Y4Ni4Bi3Sb5 (P-4m2) by DFT-r2SCAN → plasma frequency 3.94 eV, √⟨v_F²⟩ 5.32 ×10⁵ m/s, product of resistivity and mean free path 18.9 ×10⁻¹⁶ Ω m², minimum plasma frequency 2.38 eV, ħω_p (max) 4.52 eV, product of resistivity and electron mean free path along the most favourable axis 14.8 ×10⁻¹⁶ Ω m²
tetragonal Ca2Pd4AlSn3 (P-4m2) by DFT-r2SCAN → plasma frequency 5.14 eV, √⟨v_F²⟩ 6.62 ×10⁵ m/s, product of resistivity and mean free path 12.7 ×10⁻¹⁶ Ω m², minimum plasma frequency 4.18 eV, ħω_p (max) 5.56 eV, product of resistivity and electron mean free path along the most favourable axis 10.6 ×10⁻¹⁶ Ω m²